DFT results

crystal, space group, case, functional, result
Ti3Si, #223, "O_{i}^0, supercell size: 32 atoms", r²SCAN-L, density of states N(E) averaged over approximately EF ± 0.4 eV 1.277 states/eV per atom
CrPt5As, #123, -, SOGGA, density of states N(E) averaged over approximately EF ± 0.4 eV 0.767 states/eV per atom; spin polarisation near the Fermi level 68.13 %; maximum atom-resolved spin moment 2.879 Bohr magnetons
PdAgTl2Cl6, I4/m, -, vdW-DF-C09, density of states N(E) averaged over approximately EF ± 0.4 eV 0.222 states/eV per atom
LaPdGa2Al4, #123, "V_{Ga}^0, supercell size: 32 atoms", TASK, density of states N(E) averaged over approximately EF ± 0.4 eV 0.235 states/eV per atom
La2ZrPd9, #123, -, SG4, density of states N(E) averaged over approximately EF ± 0.4 eV 0.244 states/eV per atom
Sc4FeAl3, #123, -, mBEEF, density of states N(E) averaged over approximately EF ± 0.4 eV 0.321 states/eV per atom
LaIrAl3, I4mm, "Gd substituting for La, 1 in 5", r2SCAN meta-GGA, density of states N(E) averaged over approximately EF ± 0.4 eV 0.556 states/eV per atom; spin polarisation near the Fermi level 0.46 %; net magnetic moment of the simulation cell (spin only) 7.373 Bohr magnetons; maximum atom-resolved spin moment 7.183 Bohr magnetons
Ba5Ga5Sn, P-6m2, "Si substituting for Ga (3-fold site), 1 in 20", HSE06 hybrid DFT, density of states N(E) averaged over approximately EF ± 0.4 eV 0.265 states/eV per atom